First-principles data

La2Ir4CuAs3 (P-4m2)
functional: HSE06 hybrid DFT
N(E) within ~0.4 eV of EF: 0.258 states/eV per atom